First-principles data

formula; symmetry; case; functional; remark; result
diamond cubic Si; Fd-3m; Au on Si's site next to interstitial O, charge 0, spin 1/2, about Cs symmetry, nucleus: Si with 4 Si at 2.36 Å, 3.83 Å from the atom with the most spin, mean of 2 alike; DFT-HSE06; -; "spin density integrated over the atom's Voronoi cell 0.034 electrons; atomic s spin population ρs (PAW sphere) 0.003 electrons; atomic p spin population ρp (PAW sphere) 0.013 electrons; d-projected spin magnetization within the atom's PAW sphere 0.001 electrons"
non-crystalline Zr2Al2O7; -; reaction Zr-O + HF → Zr-F + H-O of one molecule with one Zr-O bond, one Zr–O bond (2.03 Å, chosen for a low saddle-point energy), Zr under attack 7-fold coordinated by O, leaving O shared by 1 Al and 2 Zr at 104° and 129° to the bond; rev-vdW-DF2 on r2SCAN+rVV10 geometries; "the same calculation in r2SCAN+rVV10 missed its lab check on reaction energies; a learned potential made the glass; other bonds change too; the search is unsure in glasses with a metal; the molecule falls apart with no barrier; the attacked bond doesn't fully break"; energy of reaction from the separated gas molecule and glass, negative when energetically favored -0.61 eV
elementary step Ni(CO)4* + O* → Ni(CO)3* + CO2* on Ni(111); -; -; harmonic transition-state theory on r2SCAN+rVV10//rev-vdW-DF2; "the same calculation in rev-vdW-DF2 missed its lab check on barriers; the barrier may be far too high, as the path may not begin at the reactant's lowest pose; only an estimate, as no saddle converged; a reactant or product has no intact minimum"; "log10 of the site-normalized forward rate constant in s⁻¹ at unit coverages, 200 °C 1.6; log10 of the site-normalized forward rate constant in s⁻¹ at unit coverages, 300 °C 3.6; log10 of the site-normalized forward rate constant in s⁻¹ at unit coverages, 400 °C 4.9"
2H-MoS2; P63/mmc; Sr on Mo's site, with the pure elements as reservoirs; DFT-HSE06; "a lower state may be missing; a hybrid suits this metal reservoir poorly; not checked against measurements"; "defect formation energy with EF halfway between the VBM and CBM 4.78 eV; favored charge state for the Fermi level at the gap center -1 e; formation energy in the -1 charge state with the Fermi level at the valence band maximum 5.51 eV; formation energy in the -2 charge state with the Fermi level at the valence band maximum 6.42 eV"
an isolated pair of neutral Xe atoms; -; lowest electronic state found, spin-unrestricted; scalar-relativistic r2SCAN; -; "expectation value of S² at a separation of 2.4 Å 0.00; expectation value of S² at a separation of 2.6 Å 0.00; expectation value of S² at a separation of 2.8 Å 0.00; expectation value of S² at a separation of 3 Å 0.00; expectation value of S² at a separation of 3.25 Å 0.00; expectation value of S² at a separation of 3.5 Å 0.00"
SiH4(ads) → SiH3(ads) + H(ads) on Mo(110) at a Br precoverage of 6.2 nm⁻²; -; surface cell area 1.12 nm²; harmonic transition-state theory on optB88-vdW//rev-vdW-DF2; "the same calculation in rev-vdW-DF2 missed its lab check on clean surfaces' barriers; an adsorbed state may be short-lived"; base-10 logarithm of the per-site reverse rate constant in s⁻¹ at 300 °C and unit coverages 5.7
low-density amorphous InGaZnO4 (5.24 g/cm³); -; "O atom (bonded to 2 In and 1 Ga; 2.86 Å from the defect) at an O vacancy holding one H (charge +1; as H on metal; the missing O was bonded to 2 In and 1 Ga; nearest metals In at 2.0 Å, Ga at 2.0 Å, In at 2.1 Å, Ga at 3.0 Å and In at 3.5 Å)"; DFT-r2SCAN; "such values missed their lab check; a learned potential made the glass"; "¹⁷O quadrupole coupling C_Q (eQV_zz/h) 3.27 MHz; electric field gradient asymmetry parameter 0.09"
reaction [SbF(OH)2(H2O)](aq) ⇌ [SbF(OH)3]⁻(aq) + H⁺(aq); -; -; PBE0-D3(BJ)/SMD//B3LYP-D4 with 12 explicit outer waters; "the same calculation in ωB97M-V/SMD missed its lab check; the method's mean absolute error on like measurements is 2.2 log units"; ionisation constant pKa at 25 °C 5.8
bilayer of α-In2Se3 (fourfold side down) on α-In2Se3 (fourfold side up) with its upper layer shifted 1/6 of the cell's long diagonal from AcBbA AcCbA stacking; -; sites lettered from the bottom, anions in capitals, AcBbA BaAcB is at 1/3; r2SCAN+rVV10; not checked against measurements; "energy relative to AcBbA BaAcB stacking 45.89 meV per unit cell; interlayer separation measured between the facing planes of atoms 3.329 Å"
gaseous BClBr; -; name: bromochloroboron; ωB97M-V without VV10//ωB97X-D3(BJ); not checked against measurements; rotationally averaged electronic polarisability in the static limit 7.83 Å^3
amorphous In2O3 (a-In2O3); -; "O atom (bonded to 5 In; to 4 In without the defect; 3.66 Å from the defect) at interstitial H (charge +1; as a hydroxyl; nearest metals In at 2.5 Å, In at 2.6 Å, In at 2.7 Å, In at 2.7 Å and In at 2.7 Å)"; DFT-r2SCAN; "such values missed their lab check; a learned potential made the glass"; "¹⁷O quadrupole coupling C_Q (eQV_zz/h) -1.62 MHz; electric field gradient asymmetry parameter 0.89"
amorphous SiO2 with 4.1 OH per 100 Å² of surface; -; "reaction O-H* + WF6 → O-WF5* + HF at a full inhibitor layer of acetic acid (bound by AcOH + OH* → C2H3O2* + H2O; 3.4 per nm²), less one molecule per cell,, 1.45 nm² supercell"; r2SCAN+rVV10; "one patch of a glass that a learned potential made; the slab has a lower form"; "H–F distance of the forming or breaking bond in the activated complex 1.07 Å; W–O distance of the forming or breaking bond in the activated complex 2.03 Å; O–H distance of the forming or breaking bond in the activated complex 1.32 Å; W–F distance of the forming or breaking bond in the activated complex 2.17 Å"
gas-phase dissociative electron attachment e⁻ + SiEtCl2 → SiCl2 + C2H5⁻; -; -; ωB97M-V//ωB97X-D3(BJ); not checked against measurements; reaction threshold energy from thermochemistry at 0 K 2.00 eV
near-interfacial H_i defect in an a-HfO2/a-SiO2 stack; -; on the a-SiO2 side, 2.5 Å from interface 2, bonds: 1 O at charge +1, 1 Si at charge -1; DFT-HSE06; "one site in one model; a metastable level; includes a wider rearrangement of the stack; the H stays a proton, with its electrons on the stack's own atoms; not converged with the cell's size; this method missed its lab check; includes rebonding"; "E − EV of amorphous HfO2 for the vertical 0 → -1 transition 5.61 eV; relaxation energy after the vertical transition from charge 0 to -1 3.21 eV; mass-weighted structural difference between the equilibrium geometries in charge states 0 and -1 19.8 amu^½ Å"
solid Zr(C13H14)(OMe)(Me) (C13H14 has SMILES CC(C)(c1ccc[cH-]1)c1ccc[cH-]1); -; P21/c molecular crystal with 4 formula units in the primitive unit cell; rev-vdW-DF2; "this method missed its lab check on differences between like compounds; this functional's sublimation energies depend on the pseudopotentials"; "ΔE_sub (static, no vibrations) 110.4 kJ/mol; estimated sublimation enthalpy ΔH_sub at 298 K (static ΔE_sub − 2RT) 105.4 kJ/mol; cohesive energy of the crystal relative to unrelaxed molecules 115.0 kJ/mol; conformational energy change from the in-crystal to the relaxed gas-phase geometry -4.6 kJ/mol"
a stack of MoSe2, MoSe2 and WSe2 (bottom to top) in AbA CaC AcA stacking; -; sites lettered from the bottom, anions in capitals, strained to a common lattice; rev-vdW-DF2 with spin-orbit coupling; not checked against measurements; "VB edge position at K relative to E_vac on the upper side -5.092 eV; layer-projected weight of the valence band maximum (VBM) on layer 1 from the bottom 0.00 %; layer-projected weight of the valence band maximum (VBM) on layer 2 from the bottom 2 %; layer-projected weight of the valence band maximum (VBM) on layer 3 from the bottom 98 %; conduction band minimum at 0.56 of the way along Γ–K relative to the top vacuum level -4.170 eV; share of the CBM partial charge density in layer 1 from the bottom 25 %"
gas-phase reaction GaCl3(NMe3) → GaCl3 + NMe3; -; -; a collision-limit estimate on ωB97M-V//PBE0-D3(BJ); not checked against measurements; "maximum possible log10 k∞ at 200 °C, k∞ in s⁻¹ 1.0; maximum possible log10 k∞ at 300 °C, k∞ in s⁻¹ 4.1; maximum possible log10 k∞ at 400 °C, k∞ in s⁻¹ 6.3"
wurtzite AlN; P63mc; vacancy of Al next to interstitial H, charge -1, spin 1/2, about Cs symmetry, nucleus: H with 1 N at 1.03 Å, part of the defect, 2.65 Å from the atom with the most spin; DFT-HSE06; -; "A_iso(¹H) 0.77 MHz; T(¹H) (A∥ = A_iso + 2T) 3.88 MHz; spin density integrated over the atom's Voronoi cell 0.006 electrons"
polar o-HfO2 co-doped on the cation sublattice with In (3.12%) and Ta (3.12%); -; zero stress, single Hf30InTaO64 SQS, homogeneous polarization switching via the tetragonal phase; DFT (LDA); not checked against measurements; "ΔEsw (switching barrier) 76.5 meV per formula unit; end-point energy difference of the switching path (final minus initial) at fixed dopant arrangement -0.6 meV per formula unit; ½ΔP on switching, c-axis component 56.7 μC cm⁻²"
amorphous 3:1:1 indium-gallium-zinc oxide; -; "metal with a share of the trapped electrons at interstitial H (charge -1; with two electrons trapped on metals)"; LAK ΔSCF on r2SCAN geometries; "not checked against measurements; a learned potential made the glass; without the cell's charged background, about 0.2 eV higher per unit of positive charge; most sites may ionize in a larger cell; most sites include a lasting rearrangement of the glass; most sites are probably less stable than at charge +1"; "In 3d ⟨ΔEb⟩ over 17 In sites (zero at the mean In binding energy of the film without defects) -0.46 eV; minimum In 3d core-level shift (CLS) across 17 In sites, referenced to the mean In binding energy in the defect-free film -1.00 eV; In 3d chemical shift with respect to the average In 3d binding energy in the defect-free film, highest of 17 sites where that atom is indium -0.01 eV; In 3d core-level shift (CLS) averaged over the 4 sites with 3 O as bonded neighbours and referenced to the mean In binding energy in the defect-free film -0.44 eV; In 3d core-level shift (CLS) averaged over the 8 sites with 4 O as bonded neighbours and referenced to the mean In binding energy in the defect-free film -0.50 eV; In 3d core-level shift (CLS) averaged over the 5 sites with 5 O as bonded neighbours and referenced to the mean In binding energy in the defect-free film -0.41 eV"
bare C54 TiSi2(001) surface; -; "reaction HfCl4 → HfCl3* + Cl* at a full inhibitor layer of acetylacetone (enol) (bound by Hacac → C5H7O2* + H*; 2.6 per nm²), less one molecule per cell,, in-plane cell area 1.57 nm², pressure of the gas 10 Pa"; transition-state theory on optB88-vdW//r2SCAN+rVV10; "not checked against measurements; from a constrained structure, not a true saddle; the product can fall back, so it assumes a further step that takes 1 s; the slab has a lower form; with estimated vibrations"; "log10 of the net rate per site in s⁻¹ at 150 °C, for this reaction in the absence of competing ones -2.9; log10 of the net rate per site in s⁻¹ at 250 °C, for this reaction in the absence of competing ones -2.3; log10 of the net rate per site in s⁻¹ at 350 °C, for this reaction in the absence of competing ones -2.0"
[WO2(C2H4NO2)(OH)2]⁻ = [WO3(C2H4NO2)(OH)]²⁻ + H⁺ (aqueous); -; ligand, in any protonation state: glycinate; LC-ωPBE-D3(BJ)/SMD//B3LYP-D4 with no outer waters and a literature proton hydration energy; "the same calculation in ωB97M-V/SMD missed its lab check; the method's mean absolute error on like measurements is 4.1 log units"; ionisation constant pKa at 25 °C 15.2
ZrO2 in the monoclinic P21/c phase with cation-site fractions of 6.25% Al and 3.12% Ge and a compensating O-site vacancy fraction of 1.56%; -; zero external stress, random alloy modelled by one Zr29Al2GeO63 SQS; DFT (LDA); not checked against measurements; "shortest axis of the pseudocubic unit cell 5.057 Å; intermediate pseudocubic lattice parameter 5.118 Å; max(apc, bpc, cpc) 5.262 Å"
4H-carborundum; P63mc, No. 186; chlorine dopant on a carbon site adjacent to a vacancy on the carbon sublattice (Cl_C–V_C), hh configuration (hexagonal C site + hexagonal C site), total magnetic moment 1 μB for q = +2 and 0 μB for q = +1, metastable configuration for q = +2; DD-r2SCAN + one-dimensional multiphonon theory with HSE06 coupling; such values missed their lab check badly, and real capture can be far faster; hole capture cross section by direct multiphonon emission at 300 K for the defect in charge state +1 4.5e-21 cm²